Simulation summary

According to binary-encounter-Bethe (BEB) theory on G0W0 levels//ωB97X-D3(BJ), gaseous TiF2 (name: titanium difluoride) (remark: not checked against measurements) has a total EI cross section (8 eV) of 0.00737 Å², a total EI cross section (10 eV) of 0.191 Å², a total EI cross section (12 eV) of 0.415 Å², a total EI cross section (15 eV) of 0.773 Å², a total EI cross section (20 eV) of 1.98 Å² and a total EI cross section (30 eV) of 3.71 Å².
According to HSE06-D3(BJ)//r2SCAN+rVV10 with a CCSD(T) cluster correction, the etch step (*N)2(*NH)Si(OH) + HF(g) + NH3(g) → (*N)(*NH)SiF(OH) + *NH + NH3(g) (HF breaking the Si-N back bond (to *N), with NH3 as the proton's relay) on (0001) face of beta-Si3N4 carrying 6.0 OH and 6.0 NH groups per square nanometer (1.50 nm² cell) (remark: not checked against measurements; a better way to the gas may need less; the surface is metastable, as it has a lower form) has a desorption energy of the gas-phase product of 0.29 eV.
According to transition-state theory on r2SCAN+rVV10, the etch step (*O)SiF3 + Cl(g) → *O• + SiClF3(g) (Cl• breaking the last Si-O back bond, from the Si side; once the site has reacted with 2 HF) on α-cristobalite SiO2(101) with 4.9 F per nm² (1.63 nm² cell) (remark: this method missed its lab check on barriers; semilocal DFT tends to lower or remove radicals' barriers; the products lie above the transition state) has a log10 k_ads→TS (s⁻¹) at 25 °C, adsorbed state as reactant of -11.5, a log10 k_ads→TS (s⁻¹) at 250 °C, adsorbed state as reactant of -1.0 and a log10 k_ads→TS (s⁻¹) at 600 °C, adsorbed state as reactant of 4.5.
According to optB86b-vdW on r2SCAN geometries, a Rh_Ir center in iridium monosilicide (IrSi) (Pnma, orthorhombic) (rich limits set by the pure elements or spontaneous vacancies, ignoring other compounds) (remark: not checked against measurements) has a heat of solution of bulk rhodium at the Ir-rich limit of -0.32 eV and a heat of solution of bulk rhodium at the Si-rich limit of -1.62 eV.
According to RPBE//rev-vdW-DF2, the reaction CoCp(CO)2* → Co(CO)2* + (Cp)* on Si-terminated CoSi2(111) precovered with 5.4 CH3 per nm² (1.49 nm² cell) (remark: the surface itself rearranges; DFT didn't follow the whole path; the reactant is unbound in this method, so this means little) has an ETS − EIS, with the adsorbed reactant as initial state of 0.15 eV.
At the B3LYP-D4/C-PCM level, the transition state in the aqueous cleavage of the Ge-Ge bond of GeH(GeH3)(OH)-GeH3 (a cluster model of germanium) by HF2⁻ with NH4⁺ (3 further explicit waters, etchant at 1 mol/L, its parts already together, direct path with no adduct; at this point: Ge-F forms, Ge-Ge breaks and H transfer) shows a Ge-Ge bond distance (bond to the leaving group) of 2.918 Å, a magnitude of the imaginary frequency ν‡ of 78 cm⁻¹, a forming Ge–F bond distance of 1.951 Å and a ∠(forming bond, bond to LG) of 170 °.
According to PW6B95-D3(BJ)//ωB97X-D3(BJ), the product-complex minimum on the gas-phase potential energy surface for the protolysis HfH2(CH3O)2 + H2 → HfH3(CH3O) + CH3OH (singlet) (remark: not checked against measurements) has a relative enthalpy ΔH at 298 K (isolated reactants taken as zero) of 116.4 kJ mol⁻¹.
According to PBEsol on r2SCAN geometries, Rh on N's site in MoN (Pnma) (rich limits set by the pure elements or spontaneous vacancies, ignoring other compounds) (remark: not checked against measurements; the perfect host can distort, which makes this less sure) has a heat of solution of bulk rhodium at the Mo-rich limit of 4.77 eV and a heat of solution of bulk rhodium at the N-rich limit of 5.84 eV.
According to ωB97M-V//r2SCAN+rVV10 with a CCSD(T) cluster correction, the reaction F* + H* → HF(g) (recombinative desorption) at the two atoms of one dimer (C-F and C-H) on otherwise H-terminated diamond(001)-(2×1) surface (1.01 nm² cell) (remark: not checked against measurements) has a reaction energy ΔEr to the isolated products of 2.96 eV, a pre-desorption reaction energy (to adsorbed products) of 2.64 eV and a product desorption energy of 0.32 eV.
According to r2SCAN with a full core hole, an O atom (neighbours Ga at 1.84 Å (which has 5 O), In at 2.09 Å (5 O), In at 2.17 Å (6 O)) in non-crystalline In–Ga–Zn oxide with [In]:[Ga]:[Zn] = 4:1:1 (defect-free, quenched sample 6, 1 eV broadening, energy scale calibrated to ZnO's measured peak) (remark: such values missed their lab check; a learned potential made the glass) has an oxygen K-edge photoabsorption onset (defined by σ reaching 0.25 Mb) of 531.78 eV, an O K-edge XAS centroid (528–548 eV) of 538.45 eV, an O K-edge XANES peak energy (peak 1 of 2) of 533.6 eV and an O K-edge XAS peak position (peak 2 of 2) of 539.1 eV.
According to RPBE//rev-vdW-DF2, the reaction AlH3(N(CH3)3)* → AlH3* + N(CH3)3* on Al/Sc-terminated Al3Sc(111) precovered with 2.5 Me-amd per nm² (2.03 nm² cell, Me-amd: N,N'-dimethylacetamidinate) (remark: the layer rearranges into a higher form than its reference, and a lower one may exist; it may split as it lands; only an estimate, as no saddle converged; the reactant is unbound in this method, so this means little) has an ETS − EIS, with the adsorbed reactant as initial state of 0.24 eV.
According to LAK on r2SCAN geometries, an O atom (bonded to 4 Zn; 3.17 Å from the defect) at an O vacancy (charge +2; the missing O was bonded to 2 Ga and 1 Zn; nearest metals Zn at 2.8 Å, Ga at 2.9 Å, Ga at 3.0 Å, Zn at 3.0 Å and Ga at 3.3 Å) in amorphous oxide of Ga and Zn in the atomic ratio 1:2 (remark: such values missed their lab check; a learned potential made the glass; includes a lasting rearrangement of the glass) has a ¹⁷O quadrupole coupling C_Q (eQV_zz/h) of 2.08 MHz.